Computed values

compound, symmetry, method, electron effective mass [m_e]
PdGeTe3, C2/m, r²SCAN+rVV10, 0.33
SnBi2F8, C2/m, r2SCAN meta-GGA, 1.20
C5H7Cl3O, P21/c, r²SCAN+rVV10, 4.40
TiFeSbO6, P42nm, r²SCAN+U, 2.40
Cs2TiF7, C2/c, r2SCAN meta-GGA, 17.00
CuTb3SiS7, P63, r2SCAN meta-GGA, 0.82
Zn2GeSe4, I-42m, r2SCAN meta-GGA, 0.32
YTiF6, Immm, r²SCAN+U, 3.90